{"compound": "Cu3Nb2O8", "space_group": "P-1", "method": "DFT-r2SCAN", "total magnetic moment per atom [μ_B/atom]": 0.00}
{"compound": "sodium oxide (NaO3)", "space_group": "Imm2", "method": "DFT-r2SCAN", "total magnetic moment per atom [μ_B/atom]": 0.00}
{"compound": "InMoF6", "space_group": "R-3", "method": "r2SCAN+U", "total magnetic moment per atom [μ_B/atom]": 0.38}
{"compound": "NH4FeBr3", "space_group": "P1", "method": "r2SCAN+U+rVV10", "total magnetic moment per atom [μ_B/atom]": 0.00}
{"compound": "chromium molybdenum oxide (CrMoO3)", "space_group": "R-3", "method": "r2SCAN+U", "total magnetic moment per atom [μ_B/atom]": 0.00}
{"compound": "Cu2OF2", "space_group": "Ibam", "method": "DFT-r2SCAN", "total magnetic moment per atom [μ_B/atom]": 0.40}
{"compound": "calcium molybdenum oxide (Ca2MoO4)", "space_group": "Pbca", "method": "r2SCAN+U", "total magnetic moment per atom [μ_B/atom]": 0.00}
{"compound": "iron tungsten nitride (FeWN2)", "space_group": "P6_3/mmc", "method": "DFT-r2SCAN", "total magnetic moment per atom [μ_B/atom]": 0.00}